First-principles data

Calculations on a single Ru adatom on Cu(100) with Co in a quarter of its top layer with transition-state theory on RPBE with PBEsol's prefactor (remark: not checked against measurements; the added element's arrangement is assumed; the prefactor is assumed, and may be tenfold off) yield a per-path rate constant for adatom exchange with a surface atom at 25 °C of 110 s⁻¹, a per-path rate constant for adatom exchange with a surface atom at 100 °C of 15000 s⁻¹, a per-path rate constant for adatom exchange with a surface atom at 250 °C of 4e+06 s⁻¹ and a per-path rate constant for adatom exchange with a surface atom at 400 °C of 8.8e+07 s⁻¹.
Calculations on the Ru monomer on W(110) with a quarter of the first-layer atoms replaced by Cu with transition-state theory on RPBE with r2SCAN+rVV10's prefactor (remark: not checked against measurements; the added element's arrangement is assumed; the prefactor is assumed, and may be tenfold off) yield a per-path rate constant for adatom exchange with a surface atom at 25 °C of 6.8e-06 s⁻¹, a per-path rate constant for adatom exchange with a surface atom at 100 °C of 0.023 s⁻¹, a per-path rate constant for adatom exchange with a surface atom at 250 °C of 240 s⁻¹ and a per-path rate constant for adatom exchange with a surface atom at 400 °C of 41000 s⁻¹.